First-principles data

formula  symmetry  case  functional  upper cut-off frequency enclosing 50% of the integrated spectral thermal conductivity κ(ω) [1/cm]  upper cut-off frequency enclosing 90% of the integrated spectral thermal conductivity κ(ω) [1/cm]
Co5FeS8  F-43m  temp. 600 K  DFT-r2SCAN  75  184
MgCdTe2  Pmn21  temp. 300 K  r2SCAN+rVV10  25  63
LaSi3N5  P212121  temp. 600 K  DFT-r2SCAN  64  402
BaP15  P-1  temp. 600 K  r2SCAN+rVV10  43  171